Simulation summary

| Compound | Space group | Case | Theory | Result |
|---|---|---|---|---|
| Ba7Ir2O12(O2) | C2 | - | r2SCAN | average volume per atom 16.7 A^3/atom |
| CuSnO3 | Ibca | double counting: following, bands: r2scan, kelvin: 600 | r2SCAN+DMFT at 600 K, paramagnetic | largest long-time local moment (z component, paramagnetic DMFT) 0.88 μ_B; maximum root-mean-square z component of the instantaneous local moment in DMFT 0.95 μ_B |
| TiWB2 | Pmc2_1 | - | r2SCAN | compression modulus 294 GPa |
| Mo5Si6O27 | P-1 | - | r2SCAN+rVV10 | computed energy gap 1.76 eV |